DFT results

Crystal  Space group  System  Functional  Remark  Isotropic ¹⁷O hyperfine coupling a [MHz]  Axial ¹⁷O hyperfine coupling b (A∥ = a + 2b) [MHz]
monoclinic hafnia  -  Ni_Hf, charge +2, spin 1, about C1 symmetry, nucleus: O with 1 Ni at 2.01 Å and 3 Hf at 2.19 to 2.58 Å, 2.96 Å from the atom with the most spin  r2SCAN on HSE06 geometries  a lower, rearranged state exists; in a test radical the isotropic part was over 25% off the all-electron value  -9.11  -7.34
alpha-quartz SiO2  P3221  C on Si's site next to Ga on Si's site, charge 0, spin 1/2, about C1 symmetry, nucleus: O with 2 Si at 1.60 to 1.62 Å, 2.58 Å from the atom with the most spin  r2SCAN on HSE06 geometries  in a test radical the isotropic part was over 25% off the all-electron value  -5.08  -11.3